DFT (PBE) predicts that MgTiCu2 [P4/mmm] has an a-axis length of 3.104 Å and a c of 6.333 Å. DFT (PBE) gives SnSi5 [P2/m] an a-axis length of 5.650 Å, a lattice constant b of 4.000 Å and a c of 12.00 Å.